Simulation summary

According to MS-PBEl, Ta₂Se₅ (space group No. 12) has a formation energy of -0.4 eV/atom.

According to r2SCAN meta-GGA, MnFeCo₂Ni₈ (space group No. 42) has a formation energy of -0.1 eV/atom.

According to r2SCAN meta-GGA, Ba₃In₄O₉ (space group No. 155) has a formation energy of -2.2 eV/atom.

At the HSE06 hybrid DFT level, Hg2SnPbAs4 (space group I-42m) shows a formation energy of 0.0 eV/atom.

According to PET-OMat-S (machine-learned potential), Co₂NiCdN (space group No. 123) has a formation energy of 0.0 eV/atom.

According to SOGGA, PtPb₂ (space group No. 225) has a formation energy of -0.1 eV/atom.

According to MS1, GeCdSn₂SbAs₃ (space group No. 8) (remark: doubtful: it includes the strain energy of another functional's geometry) has a formation energy of 0.1 eV/atom.

At the r2SCAN meta-GGA level, GeSi2C2Sn (space group I-4m2) shows a formation energy of 0.4 eV/atom.

At the PET-OMat-S (machine-learned potential) level, Fe₃GeAl₂ (space group No. 123) shows a formation energy of -0.2 eV/atom.

According to r2SCAN meta-GGA, Ca₂Y₂AgAuSe₂Te₄ (space group No. 38) has a formation energy of -1.4 eV/atom.

According to HSE06 hybrid DFT, Al₃NPAs (space group No. 156) has a formation energy of -0.6 eV/atom.

At the HSE06 hybrid DFT level, Y₃Sc₂InN₆ (space group No. 12) shows a formation energy of -1.5 eV/atom.

According to HSE06 hybrid DFT, Hg5MgSe2Te4 (space group P3m1) (remark: doubtful: it includes the strain energy of another functional's geometry) has a formation energy of -0.4 eV/atom.

According to rMS-RPBEl, LiZn₂AlO₄ (space group No. 121) has a formation energy of -1.9 eV/atom.

According to SevenNet-l3i5 (machine-learned potential), ZrVAs2 (space group P63mc) (remark: not the ground state) has a formation energy of -0.7 eV/atom.

According to rSCAN, Ge2BiInTe5 (space group Cm) (remark: doubtful: it includes the strain energy of another functional's geometry) has a formation energy of -0.1 eV/atom.